Simulation summary

1. Mo3Al2C in P4132, Nb substituting for Mo, 1 in 12: PBEsol (remark: doubtful: the cells may differ in a second way, such as a distortion that only some of them made, so their differences needn't come from the stated change) density of electronic states g(E) within roughly 0.4 eV on either side of the Fermi level 0.616 states/eV per atom
2. SrNbIr in P4/nmm, W-on-Nb substitution, 1 in every 8 substituted: vdW-DF-cx density of electronic states g(E) within roughly 0.4 eV on either side of the Fermi level 0.788 states/eV per atom